Calculated properties

At the r2SCAN+rVV10 level, the reaction Si-O + HCl → Si-Cl + H-O of one molecule with one Si-O bond in porous organosilicate glass (SiCOH) with two methyl groups to three Si (modelled as Si27C18O45H54) (at one 1.62 Å bond picked as typical, with the attacked Si bonded to 3 O and 1 C, and the leaving O to 2 Si at an angle of 150° to the bond, with the molecule beside it, before it reacts) (remark: the glass is a bond-switching model) shows a Bader charge of the attacked Si of 3.16 e, a Bader charge of the leaving O of -1.64 e, a Bader charge of the molecule's Cl of -0.38 e and a Bader charge of the transferred H of 0.36 e.

According to r2SCAN+rVV10, the reaction Si-N + H2S → Si-SH + H-N of one molecule with one Si-N bond in Si<sub>36</sub>N<sub>22</sub>C<sub>28</sub>H<sub>54</sub> model of a-SiCN:H at 39 at% H (at one 1.77 Å bond picked for a low transition state, with the attacked Si bonded to 2 N and 2 C, and the leaving N to 1 H and 2 Si at angles of 116° and 118° to the bond, at the transition state) (remark: the glass is a bond-switching model; the highest of 2 saddles; the attacked bond doesn't fully break; a higher saddle may lie on the way) has a Bader charge of the attacked Si of 2.80 e, a Bader charge of the leaving N of -1.73 e, a Bader charge of the molecule's S of -0.60 e and a Bader charge of the transferred H of 0.48 e.

According to r2SCAN+rVV10, the reaction Si-Si + HF → Si-F + H-Si of one molecule with one Si-Si bond in silicon (amorphous, hydrogenated, 10 at.% H, cell formula H<sub>12</sub>Si<sub>108</sub>) (at one 2.45 Å bond picked for a low transition state, with the attacked Si bonded to 4 Si, and the leaving Si to 4 Si at angles of 102°, 114° and 118° to the bond, before the molecule comes) (remark: a learned potential made the glass) has a Bader charge of the attacked Si of -0.03 e and a Bader charge of the leaving Si of 0.08 e.

At the r2SCAN+rVV10 level, the reaction Si-CH3 + H2 → Si-H + CH4 of one molecule with one Si-CH3 bond in organosilicate glass (SiCOH) with one methyl group to three Si (modelled as Si30C10O55H30) (at one 1.84 Å bond picked as typical, with the attacked Si bonded to 3 O and 1 C, and the leaving C to 3 H and 1 Si at angles of 111°, 111° and 111° to the bond, in the product) (remark: the glass is a bond-switching model) shows a Bader charge of the attacked Si of 3.13 e and a Bader charge of the molecule's attacking H of -0.67 e.

At the r2SCAN+rVV10 level, the reaction Si-O + NH3 → Si-NH2 + H-O of one molecule with one Si-O bond in glassy Al<sub>2</sub>SiO<sub>5</sub> (at one 1.61 Å bond picked as typical, with the attacked Si bonded to 4 O, and the leaving O to 1 Si and 1 Al at an angle of 150° to the bond, before the molecule comes) (remark: a learned potential made the glass) shows a Bader charge of the attacked Si of 3.25 e and a Bader charge of the leaving O of -1.65 e.

According to r2SCAN+rVV10, the reaction Si-N + HF → Si-F + H-N of one molecule with one Si-N bond in Si-rich a-SiN:H with 13 at.% H (Si<sub>52</sub>N<sub>56</sub>H<sub>16</sub> model) (in the pre-reactive complex formed at one typical 1.75 Å bond, where the Si to be attacked has 4 N neighbours in the host and the leaving N binds 3 Si at 118° and 127° to that bond) (remark: the glass is a bond-switching model) has a Bader charge of the attacked Si of 3.08 e, a Bader charge of the leaving N of -2.30 e, a Bader charge of the molecule's F of -0.82 e and a Bader charge of the transferred H of 0.74 e.

According to r2SCAN+rVV10, the reaction Si-H + H2 → Si-H + H2 of one molecule with one Si-H bond in hydrogenated amorphous silicon carbide (SiC:H) with 42% H (modelled as Si40C44H60) (at one 1.48 Å bond picked as typical, with the attacked Si bonded to H at 1.48, C at 1.85, C at 1.87 and C at 1.89 Å, and the leaving H to 1 Si, with the molecule beside it, before it reacts) (remark: the glass is a bond-switching model) has a Bader charge of the attacked Si of 2.75 e, a Bader charge of the leaving H of -0.66 e, a Bader charge of the molecule's attacking H of 0.00 e and a Bader charge of the transferred H of -0.01 e.

According to r2SCAN+rVV10, the reaction Si-C + H2O → Si-OH + H-C of one molecule with one Si-C bond in a-SiOC (9 at.% C, H-free, Si<sub>42</sub>C<sub>10</sub>O<sub>64</sub> supercell) (at one 2.05 Å bond picked for a low transition state, with the attacked Si bonded to 2 O and 2 C, and the leaving C to 4 Si at angles of 100°, 101° and 113° to the bond, in the product) (remark: the glass is a bond-switching model) has a Bader charge of the attacked Si of 3.12 e, a Bader charge of the leaving C of -2.13 e, a Bader charge of the molecule's O of -1.44 e and a Bader charge of the transferred H of 0.06 e.

At the r2SCAN+rVV10 level, the reaction Si-O + NH3 → Si-NH2 + H-O of one molecule with one Si-O bond in BPSG oxide with atomic ratios B/Si = 3/14 and P/Si = 2/14 (simulation cell Si<sub>28</sub>B<sub>6</sub>P<sub>4</sub>O<sub>75</sub>) (at one 1.65 Å bond picked for a low product, with the attacked Si bonded to 4 O, and the leaving O to 1 P and 1 Si at an angle of 137° to the bond, with the molecule beside it, before it reacts) (remark: the glass is a bond-switching model) shows a Bader charge of the attacked Si of 3.27 e, a Bader charge of the leaving O of -1.59 e, a Bader charge of the molecule's N of -1.37 e and a Bader charge of the transferred H of 0.48 e.

At the r2SCAN+rVV10 level, the reaction Si-O + H2O → Si-OH + H-O of one molecule with one Si-O bond in glassy CaMgSi<sub>2</sub>O<sub>6</sub> (at one 1.59 Å bond picked as typical, with the attacked Si bonded to 4 O, and the leaving O to 1 Si and 2 Ca at angles of 129° and 130° to the bond, at the transition state) (remark: a learned potential made the glass; other bonds change too; the highest of 2 saddles; the attacked bond doesn't fully break; a higher saddle may lie on the way) shows a Bader charge of the attacked Si of 3.22 e, a Bader charge of the leaving O of -1.57 e, a Bader charge of the molecule's O of -1.32 e and a Bader charge of the transferred H of 0.63 e.

According to r2SCAN+rVV10, the reaction Si-O + NH3 → Si-NH2 + H-O of one molecule with one Si-O bond in H-containing amorphous SiOCN (11 at.% H, simulated as Si<sub>40</sub>O<sub>40</sub>N<sub>18</sub>C<sub>10</sub>H<sub>14</sub>) (at one 1.68 Å bond picked for a low transition state, with the attacked Si bonded to 2 O, 1 N and 1 C, and the leaving O to 2 Si at an angle of 153° to the bond, in the product) (remark: the glass is a bond-switching model) has a Bader charge of the attacked Si of 3.04 e, a Bader charge of the leaving O of -1.45 e, a Bader charge of the molecule's N of -1.66 e and a Bader charge of the transferred H of 0.64 e.

At the r2SCAN+rVV10 level, the reaction Si-O + H2 → Si-H + H-O of one molecule with one Si-O bond in glassy Si<sub>2</sub>N<sub>2</sub>O (at one 1.63 Å bond picked for a low transition state, with the attacked Si bonded to 3 O and 1 N, and the leaving O to 2 Si at an angle of 120° to the bond, before the molecule comes) (remark: a learned potential made the glass) shows a Bader charge of the attacked Si of 3.19 e and a Bader charge of the leaving O of -1.62 e.